Simulation summary

Formula, Space group, Case, Method, Remark, Result
N2 Nb1 Ta1, P-6m2, +4.5% uniaxial strain along [11-20], PET-OMat-S (machine-learned potential), -, volume 11.3 Å3/atom
Cd1 Na2 O4 Si1, C2221, -, PBEsol, doubtful, orientationally averaged effective hole mass (harmonic average) 3.487 m0